Computed values

- InBNP [No. 156]: PBE+D3 (remark: without LO-TO splitting) top zone-centre optical mode 918 cm-1
- simple cubic Bi [No. 221]: SCAN (remark: doubtful) ⟨v_F⟩ 17.75 10⁵ m/s
- CuAu-ordered Ga2PAs [P-4m2]: GGA-PBEsol hole effective mass m_h* harmonically averaged over directions 0.143 m_e
- MnFe2Co2 [No. 69]: MACE-MPA-0 (machine-learned potential) (remark: doubtful: it relaxed to a cell whose proportions differ from the given one's by over 8%) wavenumber of the lowest-lying optical phonon at the Brillouin zone centre (negative if imaginary) 57.17 cm-1
- CaNi2O4 [No. 88], (001)-plane biaxial strain: +2.4%: MACE-MPA-0 (machine-learned potential) V/N 12 A^3/atom
- In2B3NAs4 [No. 160]: GGA-PBEsol V/N 16 A^3/atom
- SnTeO4 [No. 65]: GGA-PBE bulk elastic modulus 155 GPa
- InGaPAs [No. 160]: GGA-PBE V/N 25 A^3/atom